Simulation summary

Hf2ZrTiO8 (space group Imm2, orthorhombic)
functional: PBEsol
bulk modulus K: 222 GPa

Ta2PdSi2 (space group Immm)
functional: HSE06
bulk modulus K: 226 GPa

Zr2Cu3In2 (space group R-3m, rhombohedral)
functional: PBEsol
bulk modulus K: 105 GPa

Ni2Pd7 (space group Fmmm, orthorhombic)
functional: PBEsol
bulk modulus K: 205 GPa

Be3Zn5S7Se (space group P3m1)
functional: PBEsol
bulk modulus K: 82 GPa

HfScIn (space group P4/nmm)
functional: PBEsol
bulk modulus K: 78 GPa

Mo2GaC (space group R3m, rhombohedral)
functional: PET-OMAD-S (machine-learned potential)
bulk modulus K: 179 GPa

Nb6IrRh (space group Pm-3)
functional: PET-OMAD-S (machine-learned potential)
bulk modulus K: 194 GPa

BeCdSe2 (space group I-42d, tetragonal)
functional: PBEsol
bulk modulus K: 64 GPa

Zn4SSeTe2 (space group P3m1, trigonal)
functional: PBEsol
bulk modulus K: 58 GPa

Ti6Zn2C (space group P4/mmm, tetragonal)
functional: PET-MAD-S 1.6 (machine-learned potential)
bulk modulus K: 122 GPa

Mg5ZnTe3Se3 (space group R3)
functional: PBEsol
bulk modulus K: 43 GPa

Y6Ag3AuIn2 (space group I4mm)
functional: PBEsol
bulk modulus K: 75 GPa

CrWPt10 (space group I4/mmm, tetragonal)
functional: MACE-MPA-0 (machine-learned potential)
bulk modulus K: 254 GPa

Sr4Zn (space group I4/mmm, tetragonal)
functional: r2SCAN
bulk modulus K: 16 GPa

Pd4Au4Ge (space group I4/mmm, tetragonal)
functional: PBEsol
bulk modulus K: 175 GPa

VW2Mo5 (space group I4/mmm, tetragonal)
functional: PBEsol
bulk modulus K: 281 GPa

Al4NPAs2 (space group Amm2)
functional: PBEsol
bulk modulus K: 88 GPa

HgZn2S2Se (space group Imm2, orthorhombic)
functional: Stillinger-Weber (force field)
bulk modulus K: 73 GPa

Ta2TiVSi4 (space group Pmm2)
functional: PBEsol
bulk modulus K: 178 GPa

CdPb3Se2STe (space group Cm, monoclinic)
functional: PET-OMAD-S (machine-learned potential)
bulk modulus K: 26 GPa

ScInZr2N4 (space group Cmmm, orthorhombic)
functional: MACE-MPA-0 (machine-learned potential)
bulk modulus K: 198 GPa

TiTaNbAl (space group F-43m)
functional: PET-OMAD-S (machine-learned potential)
bulk modulus K: 145 GPa

PbCd5Se6 (space group C2/m, monoclinic)
functional: SevenNet-l3i5 (machine-learned potential)
bulk modulus K: 57 GPa